1. AgErTe2 (P-42_1m, tetragonal), at 1 GPa: mBEEF magnetization M 0.74 μ_B/atom
2. diruthenium trioxide (C2/m, monoclinic), lattice fixed to that of V2O3: r2SCAN meta-GGA average DOS within approximately ±0.2 eV of the Fermi level 0.470 states/eV per atom
3. GaN2Ti3 (P6_3/mmc, hexagonal): GGA-PBEsol stiffness matrix element C33 334.1 GPa, stiffness matrix element C44 142.6 GPa, Poisson's ratio (Voigt–Reuss–Hill average) 0.226, speed of sound (longitudinal, polycrystalline) 7.995 km s⁻¹, transverse acoustic velocity v_T in polycrystalline form 4.756 km s⁻¹, elastic-constant Debye temperature T_D 693.7 K
4. CuGe6Pt3 (R-3m, rhombohedral): GGA-PBEsol heat of formation -0.29 eV/atom